Calculated properties

1. O6Sc2Sr3 (space group I4/mmm, tetragonal): MACE-MPA-0 (machine-learned potential) energy of formation -3.24 eV per atom
2. As3Be4Na (space group P4/mmm, tetragonal): BEEF-vdW (remark: doubtful: the gap is so narrow that the bands may be inverted) hole mass (harmonic mean over directions) 0.292 m_e